First-principles data

Ir8Pt8BeSi7 [F-43m], (100) surface
functional: DFT (r2SCAN)
workfunction: 5.10 eV